Simulation summary

crystal  space group  functional  result
Cs2AlPu3O12  R-3m  HSE06  theoretical smallest direct band-gap energy E_g,dir 2.60 eV
Ag2GeF8  C2/m  r2SCAN+rVV10  2p orbital population per F atom (occupied states) 5.6; fluorine 2p band centre (filled states only, valence band top at zero) -3.30 eV
Pd7InP2  I4/mmm  r2SCAN  N(E_F) 0.40 per eV per atom
ordered Cs₀.₅Rb₀.₅TlTe  P3̄m1  r2SCAN+rVV10 shifted to the HSE06 gap  refractive index at 589 nm (E ⊥ c) 3.43; refractive index along the c axis at 589 nm 3.27
Mg₅Ag₆Sn  Cmmm  r2SCAN  4d orbital population per Ag atom (occupied states) 9.9; band center ε_4d − E_F of occupied Ag states -5.56 eV; 5s orbital population per Sn atom (occupied states) 1.7; band center ε_5s − E_F of occupied Sn states -7.76 eV; 5p orbital population per Sn atom (occupied states) 3.8; band center ε_5p − E_F of occupied Sn states -3.32 eV
GaO  P41212  GW (G0W0 from r2SCAN)  theoretical smallest direct band-gap energy E_g,dir 5.74 eV; quasi-particle pole strength at the valence band top 0.79; Z(CBM) 0.82; theoretical band gap with SOC 5.68 eV; theoretical min. direct gap (incl. SOC) 5.73 eV
Y6Co2Au  Immm  r2SCAN  net spin magnetic moment including spin–orbit interaction 0.39 μB per formula unit
RbInSnBr₆  P312  r2SCAN+rVV10  m_h (∥ ab) 7.5 mₑ; hole effective mass along the c axis 5.3 mₑ